First-principles data

Nb6AlSb (Pm-3), (111) surface
functional: PBEsol
E_surf: 2.14 J/m2

Tl2PbBiIn3S8 (#12), (001) slab, another cut
functional: r2SCAN
remark: may be polar
E_surf: 0.49 J/m2

Cd4SbP3 (Pc), (010) surface
functional: r²SCAN+rVV10
E_surf: 0.70 J/m2

TlLaSe2 (R-3m), (0001) surface
functional: r²SCAN+rVV10
remark: may be polar
E_surf: 0.80 J/m2